Calculated properties

HSE06 hybrid DFT run on θ-CuGa2 in P4/mmm, r2SCAN structure finished: (ρ₀λ)_a, constant mean free path = 8.95 ×10⁻¹⁶ Ω m², product of bulk resistivity and electron mean free path for current along c, with constant mean free path = 13.4 ×10⁻¹⁶ Ω m², ρλ product (constant mean free path, from the direction-averaged conductivity) = 10.1 ×10⁻¹⁶ Ω m²
DFT (PBEsol) run on thallium copper selenide (TlCuSe2) in I-42d, r²SCAN geometry (remark: its Fermi surface is small, so slight doping could change this greatly; it has a gap, or nearly one, in some functional, so may be no metal) finished: (ρ₀λ)_a, constant mean free path = 395 ×10⁻¹⁶ Ω m², product of bulk resistivity and electron mean free path for current along c, with constant mean free path = 409 ×10⁻¹⁶ Ω m², ρλ product (constant mean free path, from the direction-averaged conductivity) = 399 ×10⁻¹⁶ Ω m²
DFT (PBEsol) run on Ru2Al3 intermetallic in I4/mmm, r²SCAN geometry finished: (ρ₀λ)_a, constant mean free path = 13.7 ×10⁻¹⁶ Ω m², product of bulk resistivity and electron mean free path for current along c, with constant mean free path = 31.0 ×10⁻¹⁶ Ω m², ρλ product (constant mean free path, from the direction-averaged conductivity) = 16.8 ×10⁻¹⁶ Ω m²
HSE06 hybrid DFT run on tin arsenide (Sn4As3) in R-3m, r²SCAN geometry (remark: without dispersion, so weakly bound layers or chains may lie too far apart) finished: (ρ₀λ)_a, constant mean free path = 16.8 ×10⁻¹⁶ Ω m², product of bulk resistivity and electron mean free path for current along c, with constant mean free path = 30.4 ×10⁻¹⁶ Ω m², ρλ product (constant mean free path, from the direction-averaged conductivity) = 19.8 ×10⁻¹⁶ Ω m²
r2SCAN meta-GGA run on L10 MgIn, r²SCAN geometry finished: (ρ₀λ)_a, constant mean free path = 7.77 ×10⁻¹⁶ Ω m², product of bulk resistivity and electron mean free path for current along c, with constant mean free path = 8.75 ×10⁻¹⁶ Ω m², ρλ product (constant mean free path, from the direction-averaged conductivity) = 8.07 ×10⁻¹⁶ Ω m²
DFT (PBEsol) run on CaNi2Zn3 intermetallic in P6/mmm, r²SCAN geometry finished: (ρ₀λ)_a, constant mean free path = 15.9 ×10⁻¹⁶ Ω m², product of bulk resistivity and electron mean free path for current along c, with constant mean free path = 7.88 ×10⁻¹⁶ Ω m², ρλ product (constant mean free path, from the direction-averaged conductivity) = 11.9 ×10⁻¹⁶ Ω m²
LAK run on PdHg in P213, r2SCAN structure finished: ρ₀ × λ, isotropic constant electron mean free path = 13.3 ×10⁻¹⁶ Ω m²
HSE06 hybrid DFT run on SrIrIn2 in Cmcm, r2SCAN structure, axes a < c < b finished: (ρ₀λ)_a, constant mean free path = 13.0 ×10⁻¹⁶ Ω m², ρλ along the b axis at constant λ = 33.5 ×10⁻¹⁶ Ω m², product of bulk resistivity and electron mean free path for current along c, with constant mean free path = 14.8 ×10⁻¹⁶ Ω m², ρλ product (constant mean free path, from the direction-averaged conductivity) = 17.2 ×10⁻¹⁶ Ω m²
r2SCAN meta-GGA run on Al2Y intermetallic in Fd-3m, r²SCAN geometry finished: ρ₀ × λ, isotropic constant electron mean free path = 17.5 ×10⁻¹⁶ Ω m²
DFT (PBEsol) run on B2 IrAl in Pm-3m (remark: not checked against measurements) finished: ρ₀ × λ, isotropic constant electron mean free path = 22.8 ×10⁻¹⁶ Ω m²
r²SCAN + spin-orbit coupling run on Y5Ge3C in P63/mcm, r2SCAN structure finished: (ρ₀λ)_a, constant mean free path = 72.8 ×10⁻¹⁶ Ω m², product of bulk resistivity and electron mean free path for current along c, with constant mean free path = 14.8 ×10⁻¹⁶ Ω m², ρλ product (constant mean free path, from the direction-averaged conductivity) = 31.6 ×10⁻¹⁶ Ω m²
HSE06 hybrid DFT run on yttrium iridium silicide (YIr2Si2) in I4/mmm, r²SCAN geometry finished: (ρ₀λ)_a, constant mean free path = 22.4 ×10⁻¹⁶ Ω m², product of bulk resistivity and electron mean free path for current along c, with constant mean free path = 12.8 ×10⁻¹⁶ Ω m², ρλ product (constant mean free path, from the direction-averaged conductivity) = 17.9 ×10⁻¹⁶ Ω m²